Simulation summary

We ran DFT (LDA) on CuZnAlSe$_3$ in Cm, no. 8 (remark: doubtful) and found that its harmonic mean of the directional hole effective masses is 0.264 m0. When CsRbNa4Cu2S4 in Cmmm is calculated with BEEF-vdW, the ΔH$_f$ is -1.00 eV atom⁻¹. When Ga7N3Sb2As2 in P1 is calculated with optB88-vdW, the theoretical energy band gap is 0.00 eV. We ran r²SCAN+D3(BJ) on Fr2Cs2CuBr3 in Cmmm (remark: doubtful) and found that its harmonic mean of the directional hole effective masses is 1.886 m0.